Simulation summary

HfV2CN2 (I4mm) by PBEsol (remark: without LO-TO splitting) -> top optical phonon 710 cm⁻¹
Ge7C (Amm2) by HSE06 (remark: without LO-TO splitting) -> top optical phonon 553 cm⁻¹
scandium hafnium nitride Sc2HfN3 (Immm) by PET-OMAD-S (machine-learned potential) (remark: without LO-TO splitting) -> top optical phonon 583 cm⁻¹
LuAuO2 (P63/mmc) by PBEsol (remark: without LO-TO splitting) -> top optical phonon 689 cm⁻¹
ordered Sn0.9Si0.1 (R3m), +1% biaxial strain in the (0001) plane by PBEsol (remark: without LO-TO splitting) -> top optical phonon 312 cm⁻¹
Ag2CoSn (P63/mmc) by r2SCAN (remark: doubtful; without LO-TO splitting) -> top optical phonon 200 cm⁻¹
Mg4S2SeTe (Cm) by r2SCAN (remark: without LO-TO splitting) -> top optical phonon 341 cm⁻¹
Cd3SSe2 (I-4m2) by Stillinger-Weber (force field) (remark: without LO-TO splitting) -> top optical phonon 367 cm⁻¹